Computed values

r2SCAN run on B₆Nb₅ [Cmmm, No. 65], dilute Pd solute finished: ΔH_sol(Pd) = 1.53 eV, enthalpy of dissolution per Pd atom at saturation = 1.80 eV, volume change per Pd solute atom = -1.3 Å3
HSE06 run on TlAg3Ga20S32 [C2], no spin finished: calculated band gap = 2.0 eV